1. short-circuited TiN(111)/Hf0.5Zr0.5O2(001)/TiN(111) capacitor with a polar Pca2_1 film and Ti-terminated electrodes, 8 cation planes thick, ordered alloy, rock-salt TiN strained to fit the film, abrupt single-domain model, polarization counted from cubic fluorite, with 1/6 O removed for each outermost cation at its top interface, polarized toward the top interface: LDA on r2SCAN+rVV10 geometries (remark: not checked against measurements; a band edge is near the Fermi level in r2SCAN+rVV10, so carriers may spill into the film; the reference film became distorted at an interface) shift of the top interface's electron barrier from the stoichiometric interface's -0.16 eV
2. Pt(MeCp)Me3 adsorbed on β-Si3N4(0001) with 6.0 NH2 and 6.0 NH per nm², coverage 0.67 per nm², intact: ωB97M-V//r2SCAN+rVV10 (remark: not checked against measurements) adsorption energy (negative if bound) -0.69 eV
3. Si2N2O [Cmc21], B on Si's site next to a vacancy of O, charge 0, spin 1/2, about C1 symmetry, nucleus: N with 3 Si at 1.71 to 1.74 Å, 1.74 Å from the atom with the most spin: HSE06 principal ¹⁴N hyperfine value (smallest in size) 27.2 MHz, principal ¹⁴N hyperfine value (middle in size) 27.6 MHz, principal ¹⁴N hyperfine value (largest in size) 37.3 MHz, core-polarization part of the isotropic ¹⁴N hyperfine coupling -2.58 MHz
4. (110)-oriented silicon with hydrogen surface termination outside the reaction site, band of the Ge-H stretch of GeH3 bonded to Si (one mode per cell) at the reacting site after the step GeH4(g) → GeH3* + H* (at two bonded surface atoms (bare Si and bare Si)), 1.3 nm² cell: PBEsol (remark: the product may have lower forms) harmonic wavenumber 2100 cm-1
5. amorphous In-Ga-Zn oxide (In:Ga:Zn = 1:3:6), O atom (bonded to 4 Zn; 3.06 Å from the defect) at an O vacancy (charge 0; the missing O was bonded to 1 Ga and 3 Zn; nearest metals Zn at 1.5 Å, Zn at 1.6 Å, Zn at 1.9 Å, Ga at 2.6 Å and Zn at 3.1 Å): LAK on r2SCAN geometries (remark: such values missed their lab check; a learned potential made the glass; includes a lasting rearrangement of the glass) quadrupole coupling C_Q of ¹⁷O -2.22 MHz
6. AlCl3(a) → AlCl2(a) + Cl(a) on the Cu(111) facet: rev-vdW-DF2 (remark: this method missed its lab check) activation barrier from the adsorbed reactant 0.21 eV, energy of the transition state relative to the gas-phase reactant -1.08 eV
7. amorphous phase of In-Ga-Zn-O with 1:3:2 cation stoichiometry, O atom (bonded to 2 Ga and 1 Zn; 3.02 Å from the defect) at an O vacancy holding two H (charge +2; as one H on metal and a hydroxyl; the missing O was bonded to 2 Ga and 1 Zn; nearest metals Ga at 1.9 Å, Ga at 2.0 Å, Zn at 2.9 Å, Ga at 3.3 Å and Ga at 3.3 Å): LAK on r2SCAN geometries (remark: such values missed their lab check; a learned potential made the glass) quadrupole coupling C_Q of ¹⁷O 4.93 MHz
8. C [Fd-3m], F on C's site, neutral, 1 unpaired electron, 1e20 defects/cm³: r2SCAN + T-matrix and Boltzmann transport (remark: this method missed its lab check; leaves out scattering by the defect's spin or reorientation) lattice thermal conductivity at 300 K (with only the defect's mass change) 1620 W/(m K), lattice thermal conductivity at 300 K (with only the defect's force-constant change) 690 W/(m K)
9. gaseous GaMe(hfac)⁻, triplet, anion of: (hexafluoroacetylacetonato)(methyl)gallium: ωB97X-D3(BJ) (remark: a ground state's spin is unsure) Hirshfeld charge on the Ga atom 0.29 e, Hirshfeld charge on the methyl ligand -0.25 e, Hirshfeld charge on the hexafluoroacetylacetonato ligand -1.04 e, Hirshfeld spin population on the Ga atom 0.73, Hirshfeld spin population on the methyl ligand 0.15, Hirshfeld spin population on the hexafluoroacetylacetonato ligand 1.12
10. 4H-SiC [P63mc], interstitial P, 4H polytype, charge +1, no free-carrier scattering, 1e20 defects/cm³, averaged over directions: r2SCAN + T-matrix and Boltzmann transport (remark: this method missed its lab check on dopants that give free carriers; the defect's scattering is probably a little low) lattice thermal conductivity at 300 K (with only the defect's force-constant change, as if it had no mass) 169 W/(m K)
11. reaction Rh(acac)* + O* → Rh* + CH3C(O)2CHC(CH3)O* on Rh(211), acac: acetylacetonate: RPBE//rev-vdW-DF2 (remark: this method puts whole depositions too far uphill) reaction energy (each species adsorbed separately) 1.51 eV
12. NH2OH dissolved in water, singlet, protonated at O on N; ligand, in any protonation state: hydroxylamine: ωB97M-V/SMD//B3LYP-D4 with no outer waters intrinsic atomic orbital charge on the most negative donor atom -0.55 e, intrinsic atomic orbital charge on the most positive H 0.421 e